DFT results

Compound  System  Functional  Average Bader charge of 3 Zr atoms 3.5 Å from the defect center [e]  net atomic charge from Bader analysis for one Zr atom 3.6 Å from the center of the defect [e]  net atomic charge from Bader analysis for one O atom 3.6 Å from the center of the defect [e]
baddeleyite (ZrO$_{2}$)  Sn at the Zr position (Sn$_{Zr}$), in the q = 0 charge state  r²SCAN  2.66  2.66  -1.30